DFT results

* zirconium disilicide (Cmcm), vacancy-mediated migration of chromium, on Zr's site, paired with a Zr vacancy, axes c < a < b: PBEsol on r2SCAN geometries (remark: not checked against measurements; may not be converged with the cell's size) solute-vacancy binding energy (positive if they attract) 0.24 eV
* titanium(III) nitride (Fm-3m), vacancy-mediated migration of beryllium, substituting for Ti, as a complex with a vacant Ti site: PBEsol on r2SCAN geometries (remark: not checked against measurements) solute-vacancy binding energy (positive if they attract) 0.09 eV
* nickel monosilicide (Pnma), vacancy-mediated migration of calcium, replacing silicon, paired with a silicon vacancy, b the shortest and c the longest axis: PBEsol on r2SCAN geometries (remark: not checked against measurements; the host rearranges differently round the pair and the lone vacancy) solute-vacancy binding energy (positive if they attract) 0.79 eV
* TiSi2 (Cmcm), Ta migration by the vacancy mechanism, on Ti's site, paired with a vacancy of Ti, axes a < c < b: PBEsol on r2SCAN geometries (remark: not checked against measurements) solute-vacancy binding energy (positive if they attract) 0.16 eV
* TaN (P-6m2), Be migration by the vacancy mechanism, on Ta's site, paired with a vacancy of Ta: r²SCAN (remark: not checked against measurements; a structure wasn't relaxed in its final electronic state) solute-vacancy binding energy (positive if they attract) 1.56 eV
* niobium trialuminide (I4/mmm), vacancy-mediated migration of osmium, substituting for Al, as a complex with a vacant Al site: r²SCAN (remark: not checked against measurements) solute-vacancy binding energy (positive if they attract) 0.26 eV
* IrSi (Pnma), Pt migration by the vacancy mechanism, on Ir's site, paired with a vacancy of Ir, axes b < a < c: RPBE on r2SCAN geometries (remark: not checked against measurements) solute-vacancy binding energy (positive if they attract) 0.01 eV
* ScAl (Pm-3m), vacancy-mediated migration of palladium, substituting for Al, as a complex with a vacant Al site: optB86b-vdW on r2SCAN geometries (remark: not checked against measurements) solute-vacancy binding energy (positive if they attract) 0.21 eV
* OsAl (Pm-3m), vacancy-mediated migration of ruthenium, substituting for Os, as a complex with a vacant Os site: RPBE on r2SCAN geometries (remark: not checked against measurements) solute-vacancy binding energy (positive if they attract) 0.03 eV
* tantalum disilicide (P6_222), vacancy-mediated migration of iridium, substituting for Si, as a complex with a vacant Si site: RPBE on r2SCAN geometries (remark: not checked against measurements) solute-vacancy binding energy (positive if they attract) 0.30 eV
* CoSi2 (Fm-3m), La migration by the vacancy mechanism, on Si's site, paired with a vacancy of Si: RPBE on r2SCAN geometries (remark: not checked against measurements; a structure wasn't relaxed in its final electronic state; the host rearranges differently round the pair and the lone vacancy) solute-vacancy binding energy (positive if they attract) 3.80 eV
* RuTi (Pm-3m), Na migration by the vacancy mechanism, on Ru's site, paired with a vacancy of Ru: optB86b-vdW on r2SCAN geometries (remark: not checked against measurements) solute-vacancy binding energy (positive if they attract) 0.07 eV
* Ni3Si (Pm-3m), Au migration by the vacancy mechanism, on Ni's site, paired with a vacancy of Ni: PBEsol on r2SCAN geometries (remark: not checked against measurements) solute-vacancy binding energy (positive if they attract) 0.38 eV
* columbium carbide (Fm-3m), vacancy-mediated migration of platinum, substituting for Nb, as a complex with a vacant Nb site: optB86b-vdW on r2SCAN geometries (remark: not checked against measurements) solute-vacancy binding energy (positive if they attract) 0.35 eV
* PtAl2 (Fm-3m), Cr migration by the vacancy mechanism, on Al's site, paired with a vacancy of Al: optB86b-vdW on r2SCAN geometries (remark: not checked against measurements) solute-vacancy binding energy (positive if they attract) -0.02 eV
* niobium subnitride (P-31m), vacancy-mediated migration of sodium, substituting for Nb, as a complex with a vacant Nb site: optB86b-vdW on r2SCAN geometries (remark: not checked against measurements) solute-vacancy binding energy (positive if they attract) 0.39 eV